* CsCl-type iron monosilicide: r2SCAN meta-GGA r2SCAN resistivity of a square wire of width 8 nm at room temperature 85.8 μΩ cm
* Ni4Be3Si (Im-3m, no. 229): r2SCAN meta-GGA r2SCAN resistivity of a square wire of width 8 nm at room temperature 23.5 μΩ cm
* Ta3Sb (Pm-3n, no. 223): r2SCAN meta-GGA r2SCAN resistivity of a square wire of width 8 nm at room temperature 91.7 μΩ cm
* RuOsSi2 (Fm-3m): r2SCAN meta-GGA r2SCAN resistivity of a square wire of width 8 nm at room temperature 19.4 μΩ cm
* Ti2SnB2 (P-6m2, no. 187): r2SCAN meta-GGA r2SCAN resistivity of a square wire of width 8 nm at room temperature 25.1 μΩ cm
* Sc3PbC (Pm-3m, no. 221): r2SCAN meta-GGA r2SCAN resistivity of a square wire of width 8 nm at room temperature 56.5 μΩ cm
* Li2Pt2H3 (Pmmm, no. 47): r2SCAN meta-GGA r2SCAN resistivity of a square wire of width 8 nm at room temperature 5.7 μΩ cm
* LiPt2Hg (P4/mmm, no. 123): r2SCAN meta-GGA r2SCAN resistivity of a square wire of width 8 nm at room temperature 18.2 μΩ cm
* Nb3Os (P4/mmm, no. 123): r2SCAN meta-GGA r2SCAN resistivity of a square wire of width 8 nm at room temperature 18.4 μΩ cm
* Ba3Al2Si2 (Immm): r2SCAN meta-GGA r2SCAN resistivity of a square wire of width 8 nm at room temperature 53.2 μΩ cm
* TiTcSi4 (P4/mmm, no. 123): r2SCAN meta-GGA r2SCAN resistivity of a square wire of width 8 nm at room temperature 30.2 μΩ cm
* Pt2AgIn (I4/mmm, no. 139): r2SCAN meta-GGA r2SCAN resistivity of a square wire of width 8 nm at room temperature 13.8 μΩ cm
* Pt4CdInSi (P4/mmm, no. 123): r2SCAN meta-GGA r2SCAN resistivity of a square wire of width 8 nm at room temperature 13.0 μΩ cm
* HfSi (Cmcm): r2SCAN meta-GGA r2SCAN resistivity of a square wire of width 8 nm at room temperature 32.7 μΩ cm
* ZrSiS (P4/nmm): r2SCAN meta-GGA r2SCAN resistivity of a square wire of width 8 nm at room temperature 60.2 μΩ cm
* RhAgH2 (R-3m, no. 166): r2SCAN meta-GGA r2SCAN resistivity of a square wire of width 8 nm at room temperature 16.9 μΩ cm
* rock-salt yttrium antimonide (Fm-3m, no. 225): r2SCAN meta-GGA r2SCAN resistivity of a square wire of width 8 nm at room temperature 94.1 μΩ cm
* YThGa4 (P6/mmm, no. 191): r2SCAN meta-GGA r2SCAN resistivity of a square wire of width 8 nm at room temperature 54.0 μΩ cm
* Li2PdH2 (I4/mmm, no. 139): r2SCAN meta-GGA r2SCAN resistivity of a square wire of width 8 nm at room temperature 26.5 μΩ cm
* C15 CaAl2: r2SCAN meta-GGA r2SCAN resistivity of a square wire of width 8 nm at room temperature 27.1 μΩ cm
* Th3AlSi3H2 (P-62m, no. 189): r2SCAN meta-GGA r2SCAN resistivity of a square wire of width 8 nm at room temperature 150.6 μΩ cm
* AuCd3 (Pm-3m, no. 221): r2SCAN meta-GGA r2SCAN resistivity of a square wire of width 8 nm at room temperature 19.0 μΩ cm
* TaGaAl2 (I4/mmm, no. 139): r2SCAN meta-GGA r2SCAN resistivity of a square wire of width 8 nm at room temperature 82.6 μΩ cm
* hexagonal nickel antimonide: r2SCAN meta-GGA r2SCAN resistivity of a square wire of width 8 nm at room temperature 21.8 μΩ cm
* BaMg3Hg2 (P6/mmm, no. 191): r2SCAN meta-GGA r2SCAN resistivity of a square wire of width 8 nm at room temperature 23.5 μΩ cm
* Na3Ba2N (P-3m1, no. 164): r2SCAN meta-GGA r2SCAN resistivity of a square wire of width 8 nm at room temperature 28.4 μΩ cm
* PdTl2 (I4/mcm): r2SCAN meta-GGA r2SCAN resistivity of a square wire of width 8 nm at room temperature 45.0 μΩ cm
* Ba2Pd (R-3m): r2SCAN meta-GGA r2SCAN resistivity of a square wire of width 8 nm at room temperature 73.7 μΩ cm
* Ru3OsSi4 (Im-3m): r2SCAN meta-GGA r2SCAN resistivity of a square wire of width 8 nm at room temperature 20.0 μΩ cm
* BaGa4 (I4/mmm, no. 139): r2SCAN meta-GGA r2SCAN resistivity of a square wire of width 8 nm at room temperature 41.2 μΩ cm
* ScWTcOs (P4/nmm): r2SCAN meta-GGA r2SCAN resistivity of a square wire of width 8 nm at room temperature 36.2 μΩ cm
* MoAlB MAB phase: r2SCAN meta-GGA r2SCAN resistivity of a square wire of width 8 nm at room temperature 24.3 μΩ cm